a-HfO2 with 6.7 F/nm², HfCl4 adsorbed on a full inhibitor layer of aniline (bound by aniline → aniline*; 3.3 per nm²), less one molecule per cell,, surface cell area 1.19 nm² / transition-state theory on ωB97M-V//r2SCAN+rVV10 (remark: not checked against measurements; it binds more strongly between the inhibitors; one patch of a glass that a learned potential made; the slab has a lower form; with estimated vibrations) / Arrhenius activation energy Ea,des for desorption of the intact molecule, T = 250 °C: 1.47 eV / log10(k_des/s⁻¹) for molecular desorption at 150 °C: 0.4 / log10(k_des/s⁻¹) for molecular desorption at 250 °C: 3.8 / log10(k_des/s⁻¹) for molecular desorption at 350 °C: 6.0